compound; symmetry; functional; remark; result
MgZnSeS; #156; HSE; -; "computed minimum vertical gap between the valence and conduction bands 2.86 eV; computed SOC-corrected band gap 2.74 eV; computed lowest direct bandgap including spin-orbit interaction 2.74 eV"
CsGa(SeO4)2; #147; r²SCAN; -; splitting of the top two valence bands 0.00 eV
Na2Co(SeO4)2; #2; HSE; -; magnitude of the largest Co magnetic moment within atomic spheres 2.61 Bohr magnetons
HfPt5Sb; P4/mmm; r²SCAN; metallic, and in good metals electrons carry most of the heat; "ratio of bulk to shear moduli (K/G) 3.49; v_l 3.96 km/s; transverse sound velocity 1.80 km/s; average sound speed v_avg 2.03 km/s; Debye temperature 233 K; amorphous limit of the lattice thermal conductivity 0.62 W m⁻¹ K⁻¹"
Cs2SiH6; #164; r²SCAN shifted to the HSE06 gap; -; "static index of refraction (electronic only) 1.81; ε_inf 3.28; refractive index at a wavelength of 589 nm 1.86; optical birefringence (λ → ∞) 0.054; birefringence (λ = 589 nm) 0.063; reciprocal dispersive power 25"
FeAu2ScO6; #15; r²SCAN+U; -; E_form -1.41 eV/atom
Sr2AcUO6; P21/c; HSE; -; computed minimum vertical gap between the valence and conduction bands 3.96 eV
TaRh8; I4/mmm; r²SCAN; -; "imaginary dielectric function ε_2 (interband only) at 0.5 eV 210; imaginary dielectric function ε_2 (interband only) at 0.75 eV 107; imaginary dielectric function ε_2 (interband only) at 1 eV 65; imaginary dielectric function ε_2 (interband only) at 1.25 eV 52; imaginary dielectric function ε_2 (interband only) at 1.5 eV 44; imaginary dielectric function ε_2 (interband only) at 2 eV 25"
Hf3Ta3FeGa2; #189; r²SCAN; -; largest on-site spin moment (sphere-integrated) 0.45 Bohr magnetons
Rb3ScSb2Te6; #12; r²SCAN+rVV10; -; "mean atoms-in-molecules (AIM) basin volume for Rb 30.0 Å3; mean atoms-in-molecules (AIM) basin volume for Sc 12.3 Å3; mean atoms-in-molecules (AIM) basin volume for Sb 25.3 Å3; mean atoms-in-molecules (AIM) basin volume for Te 46.2 Å3"
Y4GeS3; I4/mmm; r²SCAN; -; "unscreened free-carrier plasma energy ħω_p 4.64 eV; lowest principal unscreened plasma frequency 4.41 eV; lowest plasmon energy ħω_pl 17.22 eV; solar absorptance at zero transmittance 53 %; luminous transmittance of a 10 nm thick film 54 %; spectral width of the hyperbolic regime 0.00 eV"
Ba3Mg2Ag7; #166; r²SCAN; -; "color coordinate L* 88; a* value -2; yellowness (b*) 5; chroma in the CIE L*a*b* colour space 5"
NaPr2OsO6; P21/c; r²SCAN; -; M_tot (excl. 4f) 0.00 μB per formula unit
BaSrAu2As2; #164; r²SCAN+rVV10; -; "solar absorptance at zero transmittance 60 %; luminous transmittance of a 10 nm thick film 28 %; spectral width of the hyperbolic regime 0.00 eV; average interband ε₂ between 800 and 2500 nm 8.8"
CaLu2; #227; r²SCAN; -; "imaginary dielectric function ε_2 (interband only) at 3 eV 4.6; imaginary dielectric function ε_2 (interband only) at 5 eV 2.5"
NaAgAl2Te4; #82; r²SCAN+rVV10; -; "basal-plane hole effective mass 1.2 mₑ; effective hole mass along the crystallographic c axis 0.73 mₑ"
Hf2BBi; P63/mmc; r²SCAN; -; "volume-normalized absorption cross section of a small nanosphere in water (400–700 nm) 17 μm²/μm³; volume-normalized absorption cross section of a small nanosphere in water (700–1350 nm) 5.1 μm²/μm³"
C18H26; #2; r²SCAN+rVV10; -; "DOS effective mass m_d* of the conduction band 2.7 mₑ; conduction-band effective DOS at 300 K 1.1e+20 cm⁻³; energy distance from the lowest conduction band to the next 0.70 eV; effective mass of a hole (m*_h) 2.6 mₑ; hole DOS effective mass 3.1 mₑ; N_V (300 K) 1.4e+20 cm⁻³"
Ba3Hf2O7; #139; r²SCAN; -; splitting of the top two valence bands 0.00 eV
MnFe2Ni; #139; r²SCAN; -; "imaginary dielectric function ε_2 (interband only) at 3 eV 21; imaginary dielectric function ε_2 (interband only) at 5 eV 6.6"
Ni5Sn; C2/m; r²SCAN; -; total spin moment M_spin with spin–orbit coupling (SOC) 1.50 μB per formula unit
Nd6WO12; #148; r²SCAN; -; "DOS effective mass m_d* of the conduction band 14 mₑ; conduction-band effective DOS at 300 K 1.3e+21 cm⁻³; energy distance from the lowest conduction band to the next 0.05 eV; effective mass of a hole (m*_h) 3.6 mₑ; hole DOS effective mass 11 mₑ; N_V (300 K) 9.1e+20 cm⁻³"
KNa2PO3S; Cm; r²SCAN; -; "S quadrupolar coupling magnitude 25.3 MHz; S NQR frequency ν_NQR (highest line) 12.7 MHz"
CsZnI3; #36; r²SCAN+rVV10; -; "effective mass of holes in the a direction 0.96 mₑ; b-axis hole effective mass 2.0 mₑ; effective hole mass along the crystallographic c axis 5.0 mₑ"